an oxygen vacancy close to the interface between amorphous SiO2 and (010) β-Ga2O3 (2.4 Å into the β-Ga2O3 from interface 1, at a site bonded to 4 Ga) was studied in HSE06 (remark: one site in one model; a metastable level; this method missed its lab check), where its (+1/0) charge transition level above the VBM of amorphous SiO2 equals 3.43 eV and its Ec − E(+1/0), amorphous SiO2 equals 4.05 eV.
Within HSE06, interstitial C near the interface of SiO2 on the polar faces of 4H-SiC (model 3) (1.3 Å into the amorphous SiO2 from interface 1, the Si face, (0001), of 4H-SiC against SiO2, bonded to 1 O + 1 Si at charge +2, bonded to 1 O + 2 Si at charge -2) (remark: one site in one model; includes a wider rearrangement of the stack; this method missed its lab check) is found to have a (0/-1) charge transition level above the VBM of amorphous SiO2 of 5.54 eV and an Ec − E(0/-1), amorphous SiO2 of 1.93 eV.
Within HSE06, an O vacancy near the interface of SiO2 on relaxed Si0.25Ge0.75(001) (2.9 Å into the amorphous SiO2 from interface 2, at a site bonded to 2 Si) (remark: one site in one model; one charge is only metastable; this method missed its lab check) is found to have a (+2/0) charge transition level above the VBM of amorphous SiO2 of 2.71 eV, an Ec − E(+2/0), amorphous SiO2 of 4.76 eV, an Et − Ev (+1/0), Si0.25Ge0.75 of -3.08 eV, an Ec − E(+1/0), Si0.25Ge0.75 of 3.91 eV, a (+1/0) charge transition level above the VBM of amorphous SiO2 of 1.30 eV and an Ec − E(+1/0), amorphous SiO2 of 6.17 eV.
Sn on Si's site near the interface of SiO2 on Si0.75Ge0.25(001) strained to Si (1.1 Å into the amorphous SiO2 from interface 1, at a site bonded to 4 O) was studied in HSE06 (remark: one site in one model; one charge is only metastable; this method missed its lab check), where its (0/-2) charge transition level above the VBM of amorphous SiO2 equals 5.05 eV and its Ec − E(0/-2), amorphous SiO2 equals 2.42 eV.
N_O near the interface of the SiO2-capped polar faces of Al0.25Ga0.75N (2.2 Å into the amorphous SiO2 from interface 1, the metal face, (0001), of Al0.25Ga0.75N against SiO2, at a site bonded to 2 Si) was studied in HSE06 (remark: one site in one model; includes a wider rearrangement of the stack; this method missed its lab check), where its (0/-1) charge transition level above the VBM of amorphous SiO2 equals 2.29 eV and its Ec − E(0/-1), amorphous SiO2 equals 5.18 eV.
a germanium vacancy (V_Ge) near the interface of SiO2 with (001)-oriented Si0.5Ge0.5 biaxially strained to match silicon (6.4 Å into the Si0.5Ge0.5 from interface 1, at a site bonded to 2 Ge + 2 Si) was studied in HSE06 (remark: one site in one model; one charge is only metastable; a nearby site is lower; a lower state of another sort isn't counted; this method missed its lab check), where its (-2/-3) charge transition level above the VBM of amorphous SiO2 equals 4.94 eV and its Ec − E(-2/-3), amorphous SiO2 equals 2.53 eV.